Relaxed structures from a DFT study of Cu on Si's site at the Si core of the Frank partial of vacancy type in SiC (P63mc)

They can include metastable forms and reference structures, such as a clean host or a free molecule. Learned potentials proposed many of the starting structures, and made any amorphous part.

The defect in the dipole's cell (C360CuSi359, charge -1, net moment 2 μB), relaxed in r2SCAN:
720
Lattice="15.9459 -19.0004 0.0069 16.0182 19.0004 0.1043 0 0 12.3107" pbc="T T T"
Si 19.461 -8.434 0.052
C 14.203 -6.497 0.055
C 19.48 -6.544 0.081
Si 15.997 -5.939 0.099
Si 21.229 -5.868 0.08
C 16.03 -4.049 0.107
C 21.256 -3.998 0.098
C 10.711 -3.707 0.069
Si 17.796 -3.438 0.12
Si 12.554 -3.338 0.108
C 8.989 2.863 0.12
Si 21.249 3.992 0.148
C 10.688 5.603 0.117
Si 7.114 5.746 0.065
C 16.01 5.931 0.125
C 21.276 5.853 0.106
Si 12.456 6.374 0.12
Si 17.771 6.572 0.116
C 7.127 7.652 0.063
C 12.468 8.253 0.097
C 17.768 8.465 0.091
Si 10.658 8.68 0.087
Si 15.991 9.078 0.091
C 10.663 10.562 0.065
C 17.875 -1.56 0.154
C 12.693 -1.51 0.191
Si 10.983 -0.872 0.239
Si 16.135 -0.935 0.165
Si 21.361 -0.912 0.153
C 16.127 0.933 0.197
Si 14.391 1.55 0.211
Si 19.541 1.552 0.225
C 14.295 3.411 0.165
C 19.494 3.424 0.158
Si 10.733 3.744 0.155
Si 16.033 4.057 0.155
C 11.044 0.918 0.297
C 21.278 0.919 0.305
Si 9.224 1.023 0.399
Si 6.355 0.232 1.222
C 4.491 -0.358 1.343
C 25.257 0.461 1.345
C 7.999 -3.315 1.406
C 2.627 -2.902 1.442
Si 4.457 -2.305 1.416
Si 0.787 0.323 1.422
C 16.781 -16.758 1.465
C 18.616 -14.206 1.516
C 13.23 -14.043 1.496
Si 15.03 -13.489 1.507
Si 20.406 -13.523 1.545
C 15.038 -11.582 1.533
C 9.731 -11.097 1.515
Si 13.293 -10.82 1.531
C 7.944 -8.384 1.499
Cu 16.802 -8.421 1.522
Si 11.521 -8.147 1.535
C 6.166 -5.672 1.475
Si 7.973 -5.223 1.461
Si 24.229 -1.104 1.54
C 30.89 -0.309 1.534
Si 27.184 0.531 1.477
C 6.348 2.283 1.478
Si 2.662 2.877 1.466
C 20.407 -11.604 1.571
Si 18.599 -10.996 1.552
C 18.695 -9.142 1.58
C 13.264 -8.931 1.552
C 23.924 -8.749 1.601
Si 22.112 -8.308 1.597
C 16.858 -6.443 1.646
C 22.119 -6.438 1.613
C 11.523 -6.263 1.557
Si 18.6 -5.923 1.629
Si 13.351 -5.836 1.593
Si 23.863 -5.713 1.602
C 13.401 -3.982 1.642
C 18.664 -4.041 1.65
C 23.846 -3.891 1.6
Si 20.401 -3.396 1.647
Si 9.82 -3.011 1.611
Si 25.497 -2.978 1.593
C 29.109 -2.935 1.566
C 27.363 2.519 1.56
Si 29.186 3.026 1.571
Si 8.037 3.307 1.632
Si 23.878 3.802 1.577
C 8.028 5.216 1.618
C 23.933 5.649 1.587
Si 25.756 6.006 1.598
Si 9.774 6.096 1.647
Si 20.416 6.51 1.643
C 9.796 7.98 1.629
Si 7.979 8.373 1.605
C 15.123 8.423 1.635
C 20.418 8.393 1.621
Si 23.997 8.726 1.606
Si 13.328 8.94 1.632
Si 18.656 9.078 1.625
C 13.319 10.84 1.608
C 18.641 10.977 1.606
Si 11.509 11.297 1.602
Si 22.204 11.417 1.601
Si 16.858 11.633 1.603
C 11.496 13.213 1.59
C 16.841 13.555 1.582
Si 13.215 14.087 1.58
Si 18.638 14.174 1.575
Si 14.97 16.754 1.553
Si 15.188 -3.417 1.658
C 15.279 -1.548 1.702
C 20.498 -1.534 1.687
Si 13.553 -0.915 1.728
Si 18.734 -0.936 1.698
Si 16.96 1.563 1.735
C 11.679 3.321 1.707
C 16.897 3.441 1.698
C 22.093 3.362 1.691
Si 13.41 3.989 1.698
Si 18.642 4.057 1.693
C 13.371 5.841 1.664
C 18.641 5.933 1.659
Si 15.125 6.536 1.659
C 9.951 -1.179 1.806
C 13.569 0.928 1.76
C 18.698 0.931 1.754
Si 11.829 1.506 1.81
Si 22.168 1.516 1.884
C 8.765 -0.069 2.047
C 7.282 -0.559 2.611
Si 24.478 1.276 2.831
Si 7.182 -2.509 2.9
Si 3.565 0.305 2.915
C 14.039 -16.695 3.001
Si 15.872 -16.098 3.009
C 15.912 -14.178 3.042
Si 12.383 -13.296 3.039
Si 8.85 -7.847 3.038
C 8.834 -5.947 3.018
Si 5.314 -4.946 3.006
C 5.346 -3.003 2.966
C 1.717 -0.327 2.951
C 28.057 -0.271 3.038
C 3.585 2.234 2.997
Si 5.403 2.907 3.026
Si 17.71 -13.554 3.057
C 17.716 -11.642 3.088
C 12.384 -11.384 3.066
Si 15.944 -10.96 3.068
Si 21.259 -10.884 3.117
Si 10.641 -10.566 3.057
C 21.257 -8.996 3.135
C 10.599 -8.674 3.068
Si 14.187 -8.358 3.093
Si 19.46 -8.43 3.119
Si 24.796 -8.043 3.141
C 14.2 -6.481 3.134
C 24.8 -6.171 3.14
Si 10.666 -5.571 3.094
Si 26.519 -5.27 3.135
C 10.711 -3.706 3.147
Si 22.992 -3.317 3.139
C 26.494 -3.339 3.129
Si 28.157 -2.334 3.1
C 23.158 -1.419 3.113
Si 29.959 0.355 3.07
C 24.697 3.094 3.094
Si 26.543 3.326 3.109
C 5.383 4.865 3.079
C 26.601 5.248 3.132
Si 7.114 5.746 3.143
Si 23.076 6.332 3.138
C 7.126 7.652 3.142
C 23.077 8.207 3.144
C 10.663 10.562 3.143
C 21.304 10.849 3.142
C 15.974 10.981 3.147
Si 14.173 11.552 3.142
Si 19.539 11.587 3.14
C 14.147 13.493 3.122
C 19.528 13.507 3.118
Si 15.928 14.188 3.117
C 15.902 16.116 3.094
Si 17.727 16.75 3.082
C 15.887 -9.106 3.192
C 19.487 -6.542 3.156
Si 15.994 -5.91 3.151
Si 21.233 -5.866 3.155
C 16.024 -4.031 3.206
C 21.258 -3.997 3.176
Si 17.794 -3.433 3.192
Si 12.554 -3.337 3.185
C 17.876 -1.556 3.234
Si 16.134 -0.934 3.245
Si 21.361 -0.911 3.232
C 8.988 2.863 3.197
C 14.294 3.411 3.243
C 19.494 3.424 3.236
Si 10.733 3.745 3.233
Si 21.249 3.992 3.226
Si 16.033 4.057 3.233
C 10.688 5.604 3.194
C 16.01 5.931 3.202
C 21.276 5.854 3.184
Si 12.456 6.374 3.198
Si 17.77 6.572 3.194
C 12.468 8.253 3.175
C 17.768 8.465 3.169
Si 10.658 8.68 3.165
Si 21.323 8.958 3.155
Si 15.991 9.078 3.169
C 12.693 -1.509 3.269
Si 10.983 -0.871 3.316
C 16.127 0.934 3.275
Si 14.391 1.551 3.289
Si 19.541 1.553 3.303
C 11.043 0.918 3.374
C 21.279 0.919 3.385
Si 9.223 1.023 3.477
Si 6.355 0.231 4.3
C 4.492 -0.358 4.42
C 25.257 0.461 4.423
C 16.781 -16.756 4.542
Si 7.972 -5.222 4.538
C 7.999 -3.315 4.484
C 2.627 -2.902 4.519
Si 4.457 -2.306 4.493
Si 0.788 0.323 4.499
Si 2.663 2.878 4.543
C 18.616 -14.203 4.593
C 13.231 -14.041 4.573
Si 15.031 -13.489 4.585
Si 20.403 -13.518 4.622
C 15.04 -11.579 4.616
C 20.399 -11.589 4.649
C 9.73 -11.096 4.592
Si 18.602 -10.991 4.631
Si 13.29 -10.819 4.607
C 13.257 -8.927 4.632
C 7.944 -8.384 4.576
Si 16.827 -8.447 4.645
Si 11.514 -8.144 4.615
C 11.52 -6.262 4.635
C 6.165 -5.672 4.553
C 29.109 -2.934 4.643
Si 24.23 -1.104 4.619
C 30.891 -0.308 4.612
Si 27.184 0.532 4.555
C 6.348 2.283 4.556
C 27.364 2.52 4.638
Si 29.186 3.026 4.649
Si 14.97 16.754 4.63
C 18.597 -9.093 4.659
C 23.927 -8.748 4.68
Si 22.117 -8.306 4.675
C 16.845 -6.558 4.693
C 22.121 -6.437 4.692
Si 18.609 -5.936 4.693
Si 13.345 -5.831 4.67
Si 23.864 -5.712 4.68
C 18.648 -4.059 4.725
C 13.397 -3.979 4.723
C 23.847 -3.891 4.678
Si 15.182 -3.406 4.738
Si 20.396 -3.404 4.722
Si 9.819 -3.011 4.689
Si 25.498 -2.977 4.671
Si 8.037 3.307 4.71
Si 23.878 3.802 4.655
C 8.028 5.216 4.695
C 23.933 5.649 4.664
C 13.371 5.841 4.742
C 18.641 5.933 4.737
Si 25.755 6.006 4.676
Si 9.775 6.096 4.725
Si 15.125 6.536 4.737
Si 20.415 6.51 4.721
C 9.797 7.98 4.706
Si 7.979 8.373 4.682
C 15.123 8.423 4.712
C 20.417 8.393 4.698
Si 23.996 8.726 4.684
Si 13.328 8.94 4.709
Si 18.655 9.078 4.702
C 13.319 10.84 4.685
C 18.641 10.977 4.683
Si 11.509 11.297 4.68
Si 22.204 11.417 4.678
Si 16.858 11.633 4.681
C 11.496 13.213 4.667
C 16.841 13.555 4.659
Si 13.216 14.087 4.658
Si 18.639 14.174 4.652
C 15.276 -1.542 4.786
C 20.493 -1.541 4.764
Si 13.55 -0.912 4.807
Si 18.733 -0.935 4.776
C 13.568 0.93 4.838
C 18.698 0.931 4.833
Si 16.96 1.563 4.813
C 11.679 3.321 4.784
C 16.897 3.441 4.776
C 22.093 3.362 4.769
Si 13.41 3.989 4.776
Si 18.642 4.057 4.771
C 9.951 -1.179 4.884
Si 11.828 1.507 4.888
Si 22.168 1.516 4.962
C 8.765 -0.069 5.125
C 7.281 -0.559 5.689
Si 24.477 1.276 5.909
C 5.345 -3.003 6.043
Si 7.181 -2.509 5.977
C 1.717 -0.327 6.028
Si 3.565 0.305 5.992
C 14.039 -16.694 6.078
Si 15.873 -16.099 6.087
C 15.913 -14.178 6.119
Si 17.711 -13.555 6.135
Si 12.383 -13.296 6.117
C 12.382 -11.384 6.142
Si 10.639 -10.566 6.134
C 10.596 -8.675 6.147
Si 8.847 -7.847 6.116
C 8.833 -5.947 6.096
Si 5.314 -4.946 6.083
C 28.057 -0.271 6.116
Si 29.959 0.356 6.148
C 3.585 2.235 6.074
Si 5.403 2.908 6.102
C 17.716 -11.638 6.166
Si 15.94 -10.966 6.155
Si 21.26 -10.885 6.197
C 15.936 -9.072 6.19
C 21.252 -8.997 6.208
Si 14.18 -8.366 6.175
Si 19.47 -8.435 6.201
Si 24.797 -8.042 6.219
C 14.197 -6.486 6.209
C 19.482 -6.545 6.232
C 24.801 -6.171 6.218
Si 15.985 -5.928 6.229
Si 21.234 -5.867 6.233
Si 10.664 -5.571 6.173
Si 26.52 -5.27 6.213
C 10.709 -3.706 6.226
Si 22.991 -3.318 6.216
C 26.494 -3.339 6.207
Si 28.157 -2.334 6.177
C 23.156 -1.42 6.19
C 24.698 3.094 6.172
Si 26.543 3.326 6.187
C 5.382 4.87 6.155
C 26.601 5.248 6.21
Si 7.115 5.746 6.221
Si 23.075 6.332 6.215
C 7.126 7.653 6.219
C 23.076 8.207 6.221
C 17.768 8.465 6.246
Si 10.658 8.68 6.242
Si 21.322 8.958 6.232
Si 15.991 9.078 6.246
C 10.664 10.562 6.221
C 21.303 10.849 6.219
C 15.974 10.981 6.224
Si 14.174 11.552 6.22
Si 19.539 11.588 6.218
C 14.147 13.493 6.2
C 19.528 13.507 6.196
Si 15.928 14.188 6.195
C 15.902 16.116 6.172
Si 17.727 16.75 6.16
C 16.03 -4.054 6.269
C 21.254 -3.998 6.253
Si 17.795 -3.437 6.27
Si 12.551 -3.336 6.264
C 17.874 -1.561 6.31
C 12.691 -1.509 6.347
Si 16.134 -0.932 6.323
Si 21.359 -0.914 6.309
C 8.989 2.863 6.275
C 14.295 3.411 6.32
C 19.494 3.424 6.314
Si 10.733 3.745 6.311
Si 21.249 3.992 6.304
Si 16.033 4.057 6.311
C 10.688 5.604 6.272
C 16.01 5.931 6.28
C 21.276 5.854 6.262
Si 12.457 6.374 6.276
Si 17.771 6.572 6.272
C 12.468 8.252 6.253
Si 10.981 -0.871 6.394
C 16.128 0.934 6.354
Si 14.391 1.551 6.367
Si 19.541 1.552 6.381
C 11.043 0.918 6.452
C 21.277 0.917 6.462
Si 9.223 1.023 6.555
Si 6.355 0.231 7.377
C 4.491 -0.358 7.498
C 25.257 0.461 7.5
C 16.782 -16.759 7.619
C 6.165 -5.672 7.63
Si 7.972 -5.222 7.617
C 7.998 -3.316 7.562
C 2.627 -2.902 7.597
Si 4.457 -2.306 7.571
Si 0.788 0.322 7.576
Si 27.184 0.531 7.632
C 6.348 2.284 7.633
Si 2.663 2.877 7.62
C 18.616 -14.203 7.67
C 13.231 -14.041 7.65
Si 15.031 -13.489 7.661
Si 20.404 -13.518 7.701
C 15.04 -11.574 7.688
C 20.4 -11.59 7.727
C 9.729 -11.097 7.669
Si 18.603 -10.995 7.714
Si 13.286 -10.822 7.686
C 18.599 -9.097 7.735
C 13.262 -8.93 7.706
Si 16.827 -8.458 7.731
C 7.942 -8.384 7.654
Si 11.514 -8.147 7.691
C 11.52 -6.264 7.712
Si 25.497 -2.978 7.749
C 29.109 -2.935 7.721
Si 24.228 -1.105 7.696
C 30.891 -0.309 7.689
C 27.364 2.52 7.715
Si 29.186 3.026 7.727
Si 23.878 3.802 7.732
C 23.932 5.648 7.742
C 11.496 13.213 7.745
C 16.841 13.555 7.737
Si 13.216 14.087 7.736
Si 18.638 14.174 7.73
Si 14.97 16.754 7.708
C 23.924 -8.748 7.756
Si 22.115 -8.307 7.752
C 16.844 -6.567 7.767
C 22.118 -6.438 7.769
Si 18.609 -5.939 7.775
Si 13.344 -5.833 7.751
Si 23.864 -5.713 7.758
C 18.647 -4.063 7.803
C 13.399 -3.982 7.799
C 23.845 -3.891 7.755
Si 15.185 -3.419 7.813
Si 20.396 -3.406 7.801
Si 9.819 -3.011 7.767
C 20.492 -1.543 7.842
Si 8.037 3.307 7.787
C 22.093 3.361 7.847
Si 18.642 4.057 7.848
C 8.028 5.217 7.773
C 13.372 5.841 7.82
C 18.641 5.934 7.814
Si 25.754 6.005 7.753
Si 9.775 6.096 7.802
Si 15.125 6.536 7.815
Si 20.416 6.511 7.799
C 9.796 7.98 7.784
Si 7.979 8.373 7.761
C 15.123 8.423 7.79
C 20.418 8.393 7.776
Si 23.995 8.726 7.761
Si 13.328 8.94 7.787
Si 18.656 9.078 7.78
C 13.319 10.84 7.763
C 18.641 10.977 7.761
Si 11.51 11.297 7.757
Si 22.203 11.417 7.756
Si 16.858 11.633 7.759
C 15.279 -1.552 7.859
Si 13.552 -0.916 7.884
Si 18.732 -0.938 7.853
C 13.569 0.927 7.915
C 18.698 0.929 7.91
Si 16.961 1.564 7.891
C 11.68 3.321 7.862
C 16.897 3.441 7.854
Si 13.41 3.989 7.854
C 9.95 -1.179 7.962
Si 11.829 1.506 7.966
Si 22.167 1.515 8.039
C 8.764 -0.069 8.203
C 7.281 -0.559 8.766
Si 24.477 1.275 8.987
C 5.345 -3.003 9.121
Si 7.181 -2.509 9.055
C 1.717 -0.327 9.106
Si 3.565 0.305 9.07
C 14.038 -16.696 9.156
Si 15.873 -16.102 9.163
C 15.913 -14.185 9.193
Si 17.71 -13.558 9.213
Si 12.381 -13.298 9.195
C 17.715 -11.641 9.244
C 12.379 -11.386 9.219
Si 15.936 -10.974 9.238
Si 10.638 -10.567 9.211
C 15.933 -9.079 9.248
C 10.594 -8.675 9.221
Si 8.847 -7.847 9.193
C 8.833 -5.947 9.173
Si 5.313 -4.946 9.161
C 28.057 -0.272 9.193
Si 29.958 0.354 9.225
C 3.585 2.234 9.151
Si 5.403 2.908 9.18
C 24.697 3.093 9.249
C 5.382 4.869 9.232
C 15.902 16.116 9.25
Si 17.727 16.75 9.238
Si 21.261 -10.885 9.277
C 21.252 -8.997 9.284
Si 14.179 -8.371 9.255
Si 19.468 -8.437 9.284
Si 24.797 -8.042 9.296
C 14.197 -6.49 9.286
C 19.48 -6.547 9.31
C 24.8 -6.171 9.295
Si 15.986 -5.936 9.315
Si 21.232 -5.868 9.312
Si 10.665 -5.572 9.252
Si 26.519 -5.27 9.291
C 16.032 -4.06 9.345
C 21.253 -3.999 9.331
C 10.71 -3.707 9.302
Si 12.552 -3.338 9.342
Si 22.99 -3.318 9.294
C 26.493 -3.339 9.284
Si 28.156 -2.334 9.255
C 23.156 -1.421 9.267
Si 26.543 3.325 9.265
C 26.599 5.246 9.287
C 10.688 5.604 9.35
Si 7.115 5.746 9.299
C 21.276 5.853 9.339
Si 23.075 6.332 9.293
Si 17.771 6.572 9.349
C 7.126 7.652 9.297
C 23.077 8.207 9.299
C 12.468 8.253 9.33
C 17.768 8.465 9.324
Si 10.658 8.68 9.32
Si 21.322 8.958 9.31
Si 15.991 9.078 9.324
C 10.663 10.562 9.298
C 21.303 10.849 9.298
C 15.974 10.981 9.302
Si 14.174 11.552 9.298
Si 19.539 11.588 9.296
C 14.147 13.493 9.278
C 19.528 13.507 9.274
Si 15.928 14.188 9.272
Si 17.795 -3.44 9.35
C 17.875 -1.563 9.388
C 12.692 -1.511 9.424
Si 16.134 -0.935 9.399
Si 21.358 -0.915 9.387
C 16.128 0.932 9.43
Si 14.391 1.55 9.444
C 8.989 2.863 9.353
C 14.295 3.411 9.398
C 19.494 3.424 9.391
Si 10.733 3.745 9.388
Si 21.249 3.992 9.381
Si 16.033 4.057 9.389
C 16.01 5.931 9.358
Si 12.456 6.374 9.353
Si 10.982 -0.872 9.472
C 11.044 0.918 9.53
C 21.277 0.917 9.539
Si 19.541 1.552 9.459
Si 9.223 1.023 9.632
Si 6.355 0.231 10.455
C 7.999 -3.316 10.639
Si 4.457 -2.306 10.649
C 4.491 -0.358 10.575
C 25.256 0.46 10.578
C 16.781 -16.758 10.697
C 18.616 -14.207 10.747
C 13.226 -14.049 10.728
Si 15.025 -13.501 10.732
C 9.73 -11.097 10.748
C 7.944 -8.384 10.732
C 6.165 -5.672 10.708
Si 7.972 -5.223 10.694
C 2.627 -2.902 10.675
Si 0.787 0.322 10.654
Si 27.183 0.53 10.71
C 6.348 2.283 10.71
Si 2.662 2.876 10.698
Si 20.403 -13.519 10.779
C 15.031 -11.607 10.753
C 20.4 -11.592 10.805
Si 18.602 -10.998 10.795
Si 13.29 -10.826 10.762
C 18.597 -9.101 10.81
C 13.25 -8.932 10.777
C 23.926 -8.748 10.832
Si 16.817 -8.476 10.819
Si 22.117 -8.307 10.828
Si 11.514 -8.148 10.767
C 16.843 -6.577 10.849
C 22.118 -6.437 10.847
C 11.522 -6.265 10.79
Si 13.349 -5.838 10.833
Si 23.863 -5.713 10.836
C 23.845 -3.891 10.832
Si 9.82 -3.012 10.845
Si 25.497 -2.978 10.826
C 29.109 -2.935 10.799
Si 24.228 -1.105 10.773
C 30.89 -0.309 10.767
C 27.362 2.516 10.793
Si 29.183 3.022 10.805
Si 23.878 3.802 10.81
C 23.933 5.648 10.82
Si 25.755 6.005 10.831
Si 7.979 8.373 10.838
Si 23.996 8.726 10.839
C 13.319 10.84 10.841
C 18.641 10.977 10.839
Si 11.509 11.297 10.835
Si 22.204 11.417 10.834
Si 16.858 11.633 10.836
C 11.496 13.213 10.823
C 16.841 13.555 10.815
Si 13.215 14.087 10.814
Si 18.638 14.174 10.808
Si 14.97 16.754 10.786
Si 18.604 -5.944 10.858
C 18.647 -4.064 10.882
C 13.4 -3.984 10.876
Si 15.186 -3.418 10.89
Si 20.395 -3.407 10.88
C 15.278 -1.549 10.934
C 20.492 -1.543 10.92
Si 18.732 -0.937 10.931
Si 8.037 3.307 10.865
C 11.68 3.321 10.94
C 16.897 3.44 10.931
C 22.093 3.362 10.924
Si 13.41 3.989 10.932
Si 18.642 4.057 10.926
C 8.028 5.216 10.85
C 13.371 5.841 10.897
C 18.641 5.933 10.892
Si 9.775 6.096 10.88
Si 15.125 6.536 10.892
Si 20.416 6.51 10.876
C 9.797 7.98 10.861
C 15.123 8.423 10.868
C 20.418 8.393 10.854
Si 13.328 8.94 10.865
Si 18.656 9.078 10.858
C 9.95 -1.179 11.04
Si 13.552 -0.916 10.961
C 13.569 0.928 10.993
C 18.698 0.93 10.987
Si 11.829 1.506 11.043
Si 16.96 1.563 10.968
Si 22.168 1.516 11.116
C 8.765 -0.069 11.28
C 7.281 -0.559 11.844
Si 7.181 -2.509 12.133
Si 3.565 0.305 12.148
Si 24.477 1.275 12.064
C 14.038 -16.697 12.234
Si 15.871 -16.1 12.242
C 15.875 -9.159 12.239
Si 5.314 -4.946 12.239
C 5.345 -3.003 12.199
C 1.717 -0.327 12.184
C 3.585 2.234 12.229
C 15.91 -14.182 12.273
Si 17.71 -13.558 12.289
Si 12.383 -13.298 12.272
C 17.713 -11.651 12.317
C 12.384 -11.386 12.299
Si 15.932 -10.98 12.299
Si 10.642 -10.567 12.29
C 10.598 -8.676 12.301
Si 14.195 -8.384 12.33
Si 8.85 -7.848 12.271
C 8.834 -5.947 12.251
Si 10.667 -5.572 12.329
Si 28.156 -2.334 12.333
C 23.157 -1.42 12.345
C 28.057 -0.272 12.271
Si 29.958 0.355 12.303
Si 5.403 2.906 12.257
C 24.697 3.094 12.327
Si 26.543 3.325 12.342
C 5.383 4.865 12.309
C 15.902 16.116 12.327
Si 17.726 16.75 12.315
Si 21.259 -10.885 12.355
C 21.258 -8.997 12.357
Si 24.796 -8.043 12.374
C 24.8 -6.171 12.373
Si 26.519 -5.27 12.368
Si 22.991 -3.318 12.371
C 26.493 -3.339 12.362
C 26.6 5.247 12.365
Si 23.076 6.332 12.371
C 23.077 8.207 12.377
Si 21.323 8.958 12.388
C 21.304 10.849 12.375
C 15.974 10.981 12.38
Si 14.173 11.552 12.375
Si 19.539 11.587 12.373
C 14.147 13.493 12.355
C 19.528 13.507 12.351
Si 15.928 14.188 12.35
